[DFT (PBEsol)] monoclinic titanium nickel nitride Ti6Ni2N [C2/m]: near-Fermi-level density of states (DOS, window half-width ≈ 0.2 eV) = 0.857 states/eV per atom, GH = 60.17 GPa, Hill-averaged Young's modulus = 160.2 GPa, ν_VRH = 0.331, polycrystalline longitudinal elastic wave velocity vl = 6.500 km s⁻¹, isotropic aggregate VS = 3.266 km s⁻¹
[r2SCAN+rVV10] Sb3Se2 [R-3m], I substituting for Se, 1 in 14: near-Fermi-level density of states (DOS, window half-width ≈ 0.4 eV) = 0.453 states/eV per atom
[DFT (r2SCAN)] orthorhombic intermetallic LaY2Ag6Al6 [Fmmm]: formation energy = -0.33 eV per atom
[r2SCAN+rVV10] trigonal barium iron indium oxide Ba3Fe2InO9 [P-3m1], neutral iron vacancy, 30-atom cell: near-Fermi-level density of states (DOS, window half-width ≈ 0.4 eV) = 0.279 states/eV per atom, maximum site-projected spin moment = 2.626 Bohr magnetons
[DFT (r2SCAN)] hexagonal Hf4AlC2Sb [P-6m2]: near-Fermi-level density of states (DOS, window half-width ≈ 0.4 eV) = 0.348 states/eV per atom
[DFT (PBEsol)] tetragonal gadolinium manganese iron silicide Gd4MnFe3Si4 [I-42m]: formation energy = -0.66 eV per atom
[DFT (r2SCAN)] tetragonal intermetallic Ag5ZnIn [P4/mmm], tin replacing indium, 1 in 4: length of lattice vector a = 4.257 angstrom, length of lattice vector c = 7.140 angstrom, average nearest-neighbor distance at the 12-coordinate dopant site = 2.980 angstrom, volume change per atom = 0.314 %
[DFT (r2SCAN)] monoclinic intermetallic RhPt2Bi4 [C2/m], (001) surface, 12.1 Å film: E_surf = 1.04 J/m2
[hybrid DFT (HSE06)] orthorhombic calcium copper oxide Ca2CuO3 [Immm], indium replacing copper, 1 in 5: near-Fermi-level density of states (DOS, window half-width ≈ 0.4 eV) = 0.111 states/eV per atom
[BEEF-vdW] NaSrLaF6 [P3], O substituting for F (next to 8 F, 1 La, 1 Na and 2 Sr), 8.33% O: total spin moment ms of the cell = 1 Bohr magnetons, maximum site-projected spin moment = 0.723 Bohr magnetons
[SevenNet-l3i5 (machine-learned potential)] monoclinic indium aluminum antimonide In3AlSb4 [C2/m]: formation energy = -0.01 eV per atom
[DFT (r2SCAN)] rhombohedral intermetallic Mg4Pt2Ag [R-3m], (10-11) surface, 11.5 Å film: average nearest-neighbor distance = 2.635 angstrom, vertical distance between the film's topmost and bottommost nuclei = 10.59 angstrom, shortest nearest-neighbor distance = 2.520 angstrom
[DFT (r2SCAN)] rhombohedral cobalt palladium germanide CoPdGe4 [R-3m], neutral palladium vacancy, 24-atom cell, from the pure elements: defect formation enthalpy ΔHf = 1.80 eV
[vdW-DF-cx] monoclinic indium bismuth sulfide InBiS [C2/m] (remark: doubtful: it includes the strain energy of another functional's geometry): formation energy = -0.33 eV per atom
[rev-vdW-DF2] monoclinic zirconium molybdenum telluride ZrMoTe4 [Cm], two-dimensional (2D) nanosheet, 1 layer (remark: doubtful: it includes the strain energy of another functional's geometry): formation energy = -0.32 eV per atom
[DFT (PBEsol)] tetragonal lead oxide PbO2 [I4/m], (110) surface, 15.9 Å film: IP = 7.72 eV
[DFT (r2SCAN)] monoclinic intermetallic Pt10CuAg [Cm]: near-Fermi-level density of states (DOS, window half-width ≈ 0.4 eV) = 1.315 states/eV per atom, formation energy referenced to the Amm2 phases of Pt5Cu and Pt5Ag = 5.137 meV atom⁻¹
[DFT-LDA] monoclinic Na3AlF6: computed width of the largest electronic gap close to EF = 6.774 eV, computed energy of the lowest unoccupied state relative to the highest occupied state = 6.774 eV
[HSEsol] monoclinic GaAl2PSb2 [Cm], (010) surface, 10.5 Å film: IP = 5.43 eV
[DD-r2SCANH] Mo2Se3Te [P-6m2], Br substituting for Te, 1 in 6 (remark: doubtful): total spin moment ms of the cell = 1 Bohr magnetons
[WC] orthorhombic MgCu2SiS4 [Pmn21], antimony replacing silicon, 1 in 4: total spin moment ms of the cell = 0.992 Bohr magnetons, maximum site-projected spin moment = 0.183 Bohr magnetons
[DFT (r2SCAN)] Sc2Ni2BiSb [R3m], neutral Sb-on-Sc antisite (10-fold site), 24-atom cell: average outward breathing displacement of the defect's nearest neighbours = 0.036 angstrom, greatest distance moved by any host atom = 0.065 angstrom
[DFT (r2SCAN)] orthorhombic V2W2CN3 [Fmm2], neutral tungsten vacancy, 24-atom cell, from the pure elements: defect formation enthalpy ΔHf = 2.54 eV
[DFT-LDA] TaMo3Se8 [Pm], Bi substituting for Mo (site 3 of 3), 1 in 6 (remark: doubtful: it includes the strain energy of another functional's geometry): substitution energy = 4.21 eV